Calculated properties

With PBEsol, we obtain for La incorporated on the B sublattice (La_B) in cubic boron phosphide (spin-1/2 defect with net charge +1, La in an off-center position) (remark: rough, as its electronic state depends on the k-points; sensitive to a small gap between the defect's levels) a La–P bond-stretching force constant (closest P atom among the neighbours of La and of its original site) of 11.7 eV/Å², a k_stretch(La–P) for the 2nd nearest P neighbouring La or its starting site of 10.3 eV/Å², a longitudinal spring constant between lanthanum and its 3rd nearest phosphorus atom among the neighbors of its relaxed and initial positions of 11.1 eV/Å², a La–B bond-stretching force constant (closest B atom among the neighbours of La and of its original site) of 4.0 eV/Å², a k_stretch(La–B) for the 2nd nearest B neighbouring La or its starting site of 3.4 eV/Å² and a longitudinal spring constant between lanthanum and its 4th nearest phosphorus atom among the neighbors of its relaxed and initial positions of 7.6 eV/Å².